DFT results

free-standing (-101) slab of monoclinic (P21/c) ZrO2 with 8 cation layers, NH3 uptake: 3 per 35 Å² per face by r2SCAN+rVV10 (remark: not checked against measurements; some molecules are loosely bound and turn easily; sensitive to the arrangement of H) → mean cation q_Bader (cation layer 1 from the higher-E_vac face) 2.64 e, mean cation q_Bader (cation layer 2 from the higher-E_vac face) 2.68 e, mean cation q_Bader (cation layer 3 from the higher-E_vac face) 2.67 e, mean cation q_Bader (cation layer 4 from the higher-E_vac face) 2.67 e, mean cation q_Bader (cation layer 5 from the higher-E_vac face) 2.67 e, mean cation q_Bader (cation layer 6 from the higher-E_vac face) 2.67 e
free-standing (010) slab of monoclinic (P21/c) Hf0.5Zr0.5O2 with 8 cation layers, alternating Hf/Zr atomic layers, clean surfaces by r2SCAN+rVV10 (remark: not checked against measurements) → mean cation q_Bader (cation layer 1 from the higher-E_vac face) 2.61 e, mean cation q_Bader (cation layer 2 from the higher-E_vac face) 2.65 e, mean cation q_Bader (cation layer 3 from the higher-E_vac face) 2.66 e, mean cation q_Bader (cation layer 4 from the higher-E_vac face) 2.66 e, mean cation q_Bader (cation layer 5 from the higher-E_vac face) 2.66 e, mean cation q_Bader (cation layer 6 from the higher-E_vac face) 2.66 e
slab model of the orthorhombic Pca21 HfO2 (101) surface (free-standing, 8 cation layers), c as polar axis, positive polar surface decorated with Cl⁻ and negative one with H⁺, areal density 1 per 36 Å² each by r2SCAN+rVV10 (remark: not checked against measurements) → average net cation charge from Bader analysis in cation layer 1, counted from the face with positive bound charge 2.59 e, average net cation charge from Bader analysis in cation layer 2, counted from the face with positive bound charge 2.65 e, average net cation charge from Bader analysis in cation layer 3, counted from the face with positive bound charge 2.66 e, average net cation charge from Bader analysis in cation layer 4, counted from the face with positive bound charge 2.66 e, average net cation charge from Bader analysis in cation layer 5, counted from the face with positive bound charge 2.66 e, average net cation charge from Bader analysis in cation layer 6, counted from the face with positive bound charge 2.66 e